We ran r2SCAN+rVV10 on GaMe3 adsorbed on bare anatase TiO2(101) (non-dissociative adsorption, θ = 0.86 nm⁻²) and found that its d_min(Ga_ads-O_surf) is 2.13 angstrom, its largest change in d(Ga–C) from the free to the adsorbed molecule is 0.030 angstrom and its largest change in d(C–H) from the free to the adsorbed molecule is 0.010 angstrom.
We ran DFT (r2SCAN) on a Ga atom (bonded to 4 O; 3.46 Å from the defect) at an O vacancy (charge 0; the missing O was bonded to 1 In and 2 Ga; nearest metals Ga at 1.5 Å, In at 1.9 Å, Ga at 2.4 Å, Ga at 2.7 Å and Ga at 3.5 Å) in a-InGaO (In:Ga = 3:1) (remark: not checked against measurements; a learned potential made the glass; with the core hole its sign may differ) and found that its ΔE_B(Ga 1s, initial state) with respect to the pristine-film Ga average is 0.06 eV and its Ga 1s binding energy shift in the initial-state approximation, relative to the same atom without the defect is -0.03 eV.
When the wet-etch reaction in which HF in water breaks the Si-Si bond of silicon modeled as a SiH2(OH)-Si(OH)3 cluster (extra explicit waters: 3, etchant: 1 M, mechanism: associative) is calculated with ωB97M-V/SMD//B3LYP-D4 (remark: this method missed its lab check), the Gibbs energy of activation at 25 °C taken as the largest increase from the reactants or any preceding minimum on or off the reaction path is 86.1 kJ mol⁻¹, the log10 of the Eyring rate constant per bond (s⁻¹) at 25 °C and 1 M etchant is -2.3 and the common logarithm of the per-bond second-order rate constant k_2 in L mol⁻¹ s⁻¹ (Eyring theory, 25 °C, infinite dilution) is -1.7.
We ran harmonic transition-state theory on RPBE//rev-vdW-DF2 on the reaction AlH3(N(CH3)3)* → AlH3* + N(CH3)3* on Al-terminated RuAl(100) precovered with 14.9 Al per nm² (1.07 nm² of surface per periodic cell) (remark: the barrier may be far too high, as the path may not begin at the reactant's lowest pose; the layer is metastable; only an estimate, as no saddle converged; may be too fast, as any rise to the separated fragments isn't counted) and found that its reactive sticking coefficient at 300 °C (log10) is -4.2.